Calculated properties

Compound  Space group  System  Method  Remark  Result  observed
CaMnCl6  R-3  -  SCAN+rVV10  -  maximum site-projected spin moment 2.897 Bohr magnetons  -
Li2TiF6  P42/mnm  -  M08-HX  -  theoretical direct gap Eg,dir 10.80 eV  -
orthorhombic Pb₂ZnS₃  No. 38  -  PBEsol  -  ΔEf -0.43 eV/atom  -
MgH2  Fm-3m  -  r2SCAN  -  D_calc 1.670 g/cc; mean nearest-neighbour (NN) spacing 2.041 Å; unit cell dimension a 4.713 Å; ⟨d⟩ from the H site to its 4 NNs 2.041 Å  MgH2 (tetragonal, P42/mnm): density = 1.45 g/cm³ (298 K)
tetragonal VMnAl₂  No. 123  (001) in-plane biaxial strain of +3%, no out-of-plane cell relaxation  HISS  -  D(E) averaged from about 0.2 eV below to about 0.2 eV above EF 0.389 states/eV per atom; spin polarization near EF -67.36 %; maximum site-projected spin moment 3.646 Bohr magnetons  -
CaTiCl6  R-3  -  r2SCAN  -  theoretical electronic band gap 2.44 eV  -
orthorhombic LaCN₂F  No. 63  -  r2SCAN  -  mean atomic volume 13.2 Å³ per atom  -
rhombohedral Ca₃NiMnO₆  No. 167  -1.2% biaxial strain parallel to (112̄0)  PBEsol  not the ground state  onset energy of strong light absorption (abs. coeff. 10/μm) 2.870 eV; 589 nm reflectivity 19.03 %; real refractive index (589 nm) 2.538; imaginary part of the refractive index at 589 nm 0.143; real refractive index (193 nm) 1.982; imaginary part of the refractive index at 193 nm 1.040  -
tetragonal YScSi  No. 139  -  PET-OMat-S (machine-learned potential)  -  ΔEf -0.66 eV/atom  -
tetragonal Hf₃FeRh₂  No. 123  -  PBEsol  -  D(E) averaged from about 0.2 eV below to about 0.2 eV above EF 0.742 states/eV per atom; spin polarization near EF 14.68 %; maximum site-projected spin moment 0.489 Bohr magnetons  -
rhombohedral LiBi₂NbO₆  No. 146  R3 chemical order, 67% hetero-pairs  HSE06  doubtful: a label or description may not fit the structure that was computed  theoretical electronic band gap 3.59 eV  -
rhombohedral RuGaCl₆  No. 148  -  HSE06  -  mean atomic volume 21.0 Å³ per atom  -